With revTPSS, we obtain for MgBePo2 (P-4m2) (remark: doubtful: the cell and its end members may not have kept one structure) an energy of mixing from BePo and MgPo in the F-43m structure of 56.43 meV/atom.